Computed values

[r2SCAN meta-GGA] HfPdCuIn in F4̄3m: lowest optical phonon at the zone centre (negative if imaginary) = 112.2 cm⁻¹
[DFT (PBEsol)] ordered Cd₀.₅Mg₀.₅S₀.₅Te₀.₅ in Pmm2, (100)-plane biaxial strain: -2.25%, cell clamped out of plane: calculated smallest direct gap = 1.043 eV
[SCAN0] Rb2TiCl4Br2 in I4/mmm: calculated band gap = 4.06 eV
[r2SCAN meta-GGA] MgLaAg₂Al in I4̄m2, using the MgLaCu₂Al cell parameters (remark: without LO-TO splitting): top optical phonon = 325 cm-1